Simulation summary

Task: estimate the PBEsol result for Fe2Ca3O5 (space group Immm) (remark: doubtful).
Answer: frequency of the lowest Γ-point optical mode (negative values denote imaginary frequencies) 113.5 1/cm

Task: estimate the PBEsol result for In3P2As (space group Imm2) (remark: doubtful: the gap is so narrow that the bands may be inverted).
Answer: electron band mass 0.02 m_0

Q: What does PBEsol give for Ag4Sn2S2Te3Se (space group P1)?
A: The cell volume per atom is 28.2 Å3/atom.

Task: estimate the r²SCAN+D3(BJ)-ATM result for MoLi3O3F3 (space group R3) (remark: without LO-TO splitting).
Answer: highest-frequency Γ mode without LO–TO splitting 941 1/cm

Experimentally, Ca2P2O7 (phase not stated) has a refractive index of 1.585 (at 589 nm).
Q: What does HSE06+BSE give for Ca2P2O7 (space group C2/m)?
A: The BSE refractive index at 589 nm is 1.729.

In experiments on unstrained AuTi3 (A15, Pm-3n), the band gap is 0 eV (a metal, no gap).
Task: estimate the BEEF-vdW result for AuTi3 (space group P4/mmm) ((001) plane strained biaxially by +2%).
Answer: calculated bandgap energy 0.00 eV

Q: What does MEAM (force field) give for L11 PtCu (space group R-3m) (+4.5% biaxial strain in the (11-20) plane)?
A: The cell volume per atom is 14.6 Å3/atom.

Task: estimate the r²SCAN result for Cu3Ag5 (space group P4/mmm).
Answer: frequency of the lowest Γ-point optical mode (negative values denote imaginary frequencies) 49.82 1/cm